Simulation summary

Compound; Symmetry; Case; Theory; Remark; Result
alpha-quartz silica; -; Al-Sn pair (AlSi–SnSi), charge +1, spin 1, about C1 symmetry, nucleus: O with 2 Si at 1.59 to 1.64 Å, 4.72 Å from the atom with the most spin; DD-PBE0 on HSE06 geometries; HSE06, which gave the structure, may spread the hole too far; "¹⁷O A_iso -7.36 MHz; axial component of the ¹⁷O hyperfine tensor, (A∥ − A_iso)/2 -5.19 MHz; eQV_zz/h at the ¹⁷O nucleus -5.15 MHz; net spin within the atom's Voronoi cell 0.052 electrons"
θ-alumina; C2/m; Mg-Mg pair (MgAl–MgAl), charge +1, spin 3/2, on the Al site with 4 O at a mean 1.77 Å and the Al site with 6 O at a mean 1.93 Å, about C1 symmetry, nucleus: O with 2 Al at 1.82 to 1.92 Å and 1 Mg at 1.93 Å, 3.1 Å from the atom with the most spin; PBEsol on HSE06 geometries; -; "¹⁷O A_iso -8.46 MHz; axial component of the ¹⁷O hyperfine tensor, (A∥ − A_iso)/2 -24.4 MHz; eQV_zz/h at the ¹⁷O nucleus -6.12 MHz; net spin within the atom's Voronoi cell 0.469 electrons"
monoclinic zirconia; P2_1/c; Ga-Hf pair (GaZr–HfZr), charge 0, spin 1/2, about C1 symmetry, nucleus: O with 3 Zr at 2.05 to 2.21 Å, 2.72 Å from the atom with the most spin; HSE06; a lower, rearranged state exists; "¹⁷O A_iso -10.4 MHz; axial component of the ¹⁷O hyperfine tensor, (A∥ − A_iso)/2 -8.41 MHz; net spin within the atom's Voronoi cell 0.047 electrons; s contribution to the site's PAW-sphere spin magnetisation 0.002 electrons; N_p↑ − N_p↓ in the atom's PAW sphere 0.043 electrons"
monoclinic hafnium oxide; -; La-W pair (LaHf–WHf), charge -2, spin 3/2, about C1 symmetry, nucleus: O with 3 Hf at 2.03 to 2.13 Å, 2.86 Å from the atom with the most spin; r2SCAN on HSE06 geometries; in a test radical the isotropic part was over 25% off the all-electron value; "¹⁷O A_iso -8.10 MHz; axial component of the ¹⁷O hyperfine tensor, (A∥ − A_iso)/2 -1.40 MHz"
HfZrO4; Pc; La on Hf's site next to Y on Zr's site, polar orthorhombic phase, Hf and Zr in alternate (001) planes, charge -1, spin 1/2, about C1 symmetry, nucleus: O with 1 Hf at 2.02 Å, 1 Zr at 2.15 Å, 1 O at 2.28 Å and 1 La at 2.53 Å, 2.28 Å from the atom with the most spin; DD-PBE0 on HSE06 geometries; "this charge is never the stable one; the defect's images may have set the spin's place"; "¹⁷O A_iso -43.7 MHz; axial component of the ¹⁷O hyperfine tensor, (A∥ − A_iso)/2 -64.9 MHz; eQV_zz/h at the ¹⁷O nucleus -6.56 MHz; net spin within the atom's Voronoi cell 0.404 electrons"
MgO; Fm-3m; B on Mg's site next to Ti on Mg's site, charge +1, spin 1, about C1 symmetry, nucleus: O with 5 Mg at 2.09 to 2.13 Å and 1 Ti at 2.13 Å, 2.13 Å from the atom with the most spin; r2SCAN on HSE06 geometries; in a test radical the isotropic part was over 25% off the all-electron value; "¹⁷O A_iso -1.76 MHz; axial component of the ¹⁷O hyperfine tensor, (A∥ − A_iso)/2 -2.36 MHz"
rutile titanium dioxide; -; vanadium on the Ti site, charge -1, spin 1, about D2h symmetry, nucleus: O with 2 Ti at 1.91 to 1.93 Å and 1 V at 2.00 Å, 2.0 Å from the atom with the most spin, mean of 2 alike; DD-PBE0 on HSE06 geometries; -; "¹⁷O A_iso 2.80 MHz; axial component of the ¹⁷O hyperfine tensor, (A∥ − A_iso)/2 1.07 MHz; eQV_zz/h at the ¹⁷O nucleus -1.50 MHz; net spin within the atom's Voronoi cell 0.005 electrons"
zinc oxide; -; Ga-N pair (GaZn–NO), charge +1, spin 1/2, about Cs symmetry, nucleus: O with 4 Zn at 1.93 to 2.00 Å, 3.31 Å from the atom with the most spin, mean of 2 alike; DD-PBE0 on HSE06 geometries; -; "¹⁷O A_iso -1.20 MHz; axial component of the ¹⁷O hyperfine tensor, (A∥ − A_iso)/2 -3.82 MHz; eQV_zz/h at the ¹⁷O nucleus -0.58 MHz; net spin within the atom's Voronoi cell 0.019 electrons"
A-lanthanum oxide; -; Ge-Ge pair (GeLa–GeLa), charge -1, spin 1/2, about C1 symmetry, nucleus: O with 1 Ge at 1.78 Å and 2 La at 2.42 to 2.59 Å, 1.78 Å from the atom with the most spin; r2SCAN on HSE06 geometries; "this charge is never the stable one; in a test radical the isotropic part was over 25% off the all-electron value"; "¹⁷O A_iso -47.5 MHz; axial component of the ¹⁷O hyperfine tensor, (A∥ − A_iso)/2 -18.7 MHz"
hafnon (hafnium silicate); -; F-La pair (FO–LaHf), charge -1, spin 1/2, about Cs symmetry, nucleus: O with 1 Si at 1.65 Å and 2 Hf at 2.08 to 2.27 Å, 1.65 Å from the atom with the most spin, mean of 2 alike; DD-PBE0 on HSE06 geometries; this charge is never the stable one; "¹⁷O A_iso -57.7 MHz; axial component of the ¹⁷O hyperfine tensor, (A∥ − A_iso)/2 -8.40 MHz; eQV_zz/h at the ¹⁷O nucleus 3.14 MHz; net spin within the atom's Voronoi cell 0.060 electrons"
IGZO; P2/m; W on the In site (WIn), Ga and Zn ordered in rows, charge +1, spin 1, on the In site with 6 O at a mean 2.19 Å, about C2h symmetry, nucleus: O with 1 Ga at 1.96 Å and 3 In at 2.19 to 2.23 Å, 3.94 Å from the atom with the most spin, mean of 4 alike; HSE06; sensitive to the k-mesh; "¹⁷O A_iso -2.64 MHz; axial component of the ¹⁷O hyperfine tensor, (A∥ − A_iso)/2 -0.49 MHz; eQV_zz/h at the ¹⁷O nucleus -1.39 MHz; asymmetry of the EFG tensor 0.82; net spin within the atom's Voronoi cell 0.004 electrons; s contribution to the site's PAW-sphere spin magnetisation 0.001 electrons"
cubic Y2O3; Ia-3; Al on Y's site next to interstitial H, charge +2, spin 1/2, on the Y site with 6 O at a mean 2.28 Å, about C1 symmetry, nucleus: O with 1 Al at 1.82 Å and 3 Y at 2.38 to 2.60 Å, 2.93 Å from the atom with the most spin; r2SCAN on HSE06 geometries; in a test radical the isotropic part was over 25% off the all-electron value; "¹⁷O A_iso -7.46 MHz; axial component of the ¹⁷O hyperfine tensor, (A∥ − A_iso)/2 -8.57 MHz"
beta-gallium oxide; -; Zn-vacancy pair (ZnGa–VO), charge 0, spin 1/2, on the O site with 3 Ga at a mean 1.91 Å and the Ga site with 6 O at a mean 2.00 Å, about C1 symmetry, nucleus: O with 3 Ga at 1.84 to 1.95 Å, 1.84 Å from the atom with the most spin; DD-PBE0 on HSE06 geometries; this charge is never the stable one; "¹⁷O A_iso -47.8 MHz; axial component of the ¹⁷O hyperfine tensor, (A∥ − A_iso)/2 -9.84 MHz; eQV_zz/h at the ¹⁷O nucleus 6.72 MHz; net spin within the atom's Voronoi cell 0.060 electrons"
rutile SnO2; P42/mnm; Pd on Sn's site, charge +1, spin 1/2, about C2v symmetry, nucleus: O with 1 Pd at 1.95 Å and 2 Sn at 2.27 Å, with the most spin; PBEsol on HSE06 geometries; -; "¹⁷O A_iso -13.1 MHz; axial component of the ¹⁷O hyperfine tensor, (A∥ − A_iso)/2 -49.6 MHz; eQV_zz/h at the ¹⁷O nucleus 1.73 MHz; net spin within the atom's Voronoi cell 0.340 electrons"
tetragonal germanium dioxide; -; Cu on the Ge site (CuGe), charge +1, spin 2, about C2v symmetry, nucleus: O with 1 Cu at 1.98 Å and 2 Ge at 1.98 to 2.04 Å, 1.98 Å from the atom with the most spin, mean of 2 alike; HSE06; -; "¹⁷O A_iso -24.8 MHz; axial component of the ¹⁷O hyperfine tensor, (A∥ − A_iso)/2 -29.6 MHz; eQV_zz/h at the ¹⁷O nucleus -11.4 MHz; asymmetry of the EFG tensor 0.19; net spin within the atom's Voronoi cell 0.942 electrons; s contribution to the site's PAW-sphere spin magnetisation 0.018 electrons"
c-indium oxide; -; Be on the In site (BeIn), charge 0, spin 1/2, on the In site with 6 O at a mean 2.19 Å, about C1 symmetry, nucleus: O with 3 In at 2.18 to 2.25 Å, with the most spin; PBEsol on HSE06 geometries; a lower, rearranged state exists; "¹⁷O A_iso -24.0 MHz; axial component of the ¹⁷O hyperfine tensor, (A∥ − A_iso)/2 -87.1 MHz; eQV_zz/h at the ¹⁷O nucleus -6.96 MHz; net spin within the atom's Voronoi cell 0.597 electrons"